Simulation summary

formula & symmetry & case & theory & remark & phonon frequency at 50% cumulative lattice thermal conductivity [THz] & phonon MFP Λ at κ$_{cum}$/κ$_{L}$ = 50% [nm] \\
\hline
4H-silicon carbide & - & Nb-for-C substitution, 4H phase, Nb displaced from the quasi-cubic C site on relaxation, +1 charge state, 1×10²⁰ defects per cm³, without phonon-electron scattering, at 300 K in the relaxation time approximation & PBEsol (partly with r2SCAN force constants) + T-matrix and Boltzmann transport & the same calculation in r2SCAN missed its lab check on dopants that give free carriers; the defect's scattering is probably a little low; from a small supercell, whose images affect the defect strongly & 2.0 & 2100 \\
zinc-blende boron phosphide & F$\bar{4}$3m & Sb-for-B substitution, BTE-RTA, T = 300 K, q = +2, n$_{def}$ = 1e20 cm⁻³, carrier-phonon scattering not included & PBEsol (partly with r2SCAN force constants) + T-matrix and Boltzmann transport & the same calculation in r2SCAN missed its lab check on dopants that give free carriers; from a small supercell, whose images affect the defect strongly & 5.9 & 95 \\
rock-salt magnesium oxide & - & Zn-for-Mg substitution, defect charge q = 0, n$_{def}$ = 1 × 10^20 cm^-3, T = 300 K, RTA solution & HSE06 (partly with r2SCAN force constants) + T-matrix and Boltzmann transport & the same calculation in r2SCAN missed its lab check & 6.7 & 29 \\
zinc-blende gallium arsenide & F$\bar{4}$3m & C-for-As substitution, BTE-RTA, T = 300 K, q = -1, n$_{def}$ = 1e20 cm⁻³, carrier-phonon scattering not included & PBEsol (partly with r2SCAN force constants) + T-matrix and Boltzmann transport & the same calculation in r2SCAN missed its lab check on dopants that give free carriers; the defect's scattering is probably a little low & 1.4 & 270 \\
alpha-Ga2O3 & R-3c & vacancy on Ga's site, charge -3, no free-carrier scattering, 1e20 defects/cm³, 300 K, relaxation-time approximation & HSE06 (partly with r2SCAN force constants) + T-matrix and Boltzmann transport & the same calculation in r2SCAN missed its lab check on dopants that give free carriers; the defect's scattering is probably a little low; the change in the bonds probably reaches beyond the atoms calculated; a lower structure may have been missed; this charge state may not be the stable one & 2.3 & 55 \\
indium gallium zinc oxide & R3m & vacancy on the O sublattice, ordered structure, O site coordinated by 3 Ga and 1 Zn, +2 charge state, electron-phonon scattering neglected, defect concentration 1×10²⁰ cm⁻³, T = 300 K, RTA & PBEsol (partly with r2SCAN force constants) + T-matrix and Boltzmann transport & the same calculation in r2SCAN missed its lab check on dopants that give free carriers; the defect's scattering is probably a little low; the change in the bonds probably reaches beyond the atoms calculated; the real, disordered material conducts heat much less well; a lower structure may have been missed; this charge state may not be the stable one & 1.3 & 230 \\
zinc-blende indium phosphide & F$\bar{4}$3m & La-for-In substitution, defect charge q = 0, n$_{def}$ = 1 × 10^20 cm^-3, T = 300 K, RTA solution & PBEsol (partly with r2SCAN force constants) + T-matrix and Boltzmann transport & the same calculation in r2SCAN missed its lab check; from a small supercell, whose images affect the defect strongly & 1.6 & 160 \\
α-aluminum oxide & R$\bar{3}$c & H-for-O substitution, BTE-RTA, T = 300 K, n$_{def}$ = 1 × 10^20 cm^-3, charge q = -1, H relaxed into a vacancy–H_i-like complex, phonon–electron scattering omitted & r2SCAN + T-matrix and Boltzmann transport & this method missed its lab check on dopants that give free carriers; the defect's scattering is probably a little low & 4.5 & 43 \\
monoclinic hafnia & - & N-for-O substitution, single-mode relaxation-time approximation at 300 K, 1×10²⁰ defects per cm³ of charge -1 on 3-coordinated O sites, excluding scattering by free carriers & r2SCAN + T-matrix and Boltzmann transport & this method missed its lab check on dopants that give free carriers; the defect's scattering is probably a little low; the host's anharmonic force constants fit less well than usual & 2.3 & 41 \\
wurtzite AlN & P63mc & Ti on Al's site, charge +1, no free-carrier scattering, 1e20 defects/cm³, 300 K, relaxation-time approximation & r2SCAN + T-matrix and Boltzmann transport & this method missed its lab check on dopants that give free carriers; the defect's scattering is probably a little low & 4.1 & 410 \\